Simulation summary

3C-carborundum (space group F-43m), Zn_C, defect charge +1, spin moment 3 μ_B, concentration 1·10²⁰ cm⁻³, neglecting scattering by free electrons and holes
functional: HSE06 (partly with r2SCAN force constants) + T-matrix and Boltzmann transport
remark: the same calculation in r2SCAN missed its lab check on dopants that give free carriers; leaves out scattering by the defect's spin or reorientation; from a small supercell, whose images affect the defect strongly
mean phonon-defect scattering rate at 2 THz (mass perturbation only): 0.27 ns⁻¹
mean phonon-defect scattering rate at 3 THz (mass perturbation only): 1.7 ns⁻¹
mean phonon-defect scattering rate at 4 THz (mass perturbation only): 7.8 ns⁻¹
mean phonon-defect scattering rate at 6 THz (mass perturbation only): 120 ns⁻¹
mean phonon-defect scattering rate at 8 THz (mass perturbation only): 120 ns⁻¹
mean phonon-defect scattering rate at 12 THz (mass perturbation only): 53 ns⁻¹

wurtzite aluminium nitride (space group P6₃mc), As_N, neutral charge state, defect density 1×10²⁰ cm⁻³
functional: HSE06 (partly with r2SCAN force constants) + T-matrix and Boltzmann transport
remark: the same calculation in r2SCAN missed its lab check
mean phonon-defect scattering rate at 2 THz (mass perturbation only): 0.71 ns⁻¹
mean phonon-defect scattering rate at 3 THz (mass perturbation only): 4.8 ns⁻¹
mean phonon-defect scattering rate at 4 THz (mass perturbation only): 24 ns⁻¹
mean phonon-defect scattering rate at 6 THz (mass perturbation only): 190 ns⁻¹
mean phonon-defect scattering rate at 8 THz (mass perturbation only): 59 ns⁻¹
mean phonon-defect scattering rate at 12 THz (mass perturbation only): 85 ns⁻¹

monoclinic HfO2 (space group P21/c), P on Hf's site, charge +1, P relaxed off the site, no free-carrier scattering, 1e20 defects/cm³
functional: r2SCAN + T-matrix and Boltzmann transport
remark: this method missed its lab check on dopants that give free carriers; the host's anharmonic force constants fit less well than usual
mean phonon-defect scattering rate at 1.5 THz (mass perturbation only): 0.70 ns⁻¹
mean phonon-defect scattering rate at 2 THz (mass perturbation only): 2.1 ns⁻¹
mean phonon-defect scattering rate at 3 THz (mass perturbation only): 12 ns⁻¹
mean phonon-defect scattering rate at 4 THz (mass perturbation only): 37 ns⁻¹
mean phonon-defect scattering rate at 6 THz (mass perturbation only): 51 ns⁻¹
mean phonon-defect scattering rate at 8 THz (mass perturbation only): 20 ns⁻¹

carbon (space group Fd-3m), Bi_C, defect charge +1, concentration 1e20 cm⁻³, carrier-phonon scattering not included
functional: HSE06 (partly with r2SCAN force constants) + T-matrix and Boltzmann transport
remark: the same calculation in r2SCAN missed its lab check on dopants that give free carriers; from a small supercell, whose images affect the defect strongly
mean phonon-defect scattering rate at 4 THz (mass perturbation only): 39 ns⁻¹
mean phonon-defect scattering rate at 6 THz (mass perturbation only): 1600 ns⁻¹
mean phonon-defect scattering rate at 8 THz (mass perturbation only): 200 ns⁻¹
mean phonon-defect scattering rate at 12 THz (mass perturbation only): 73 ns⁻¹
mean phonon-defect scattering rate at 16 THz (mass perturbation only): 54 ns⁻¹
mean phonon-defect scattering rate at 24 THz (mass perturbation only): 75 ns⁻¹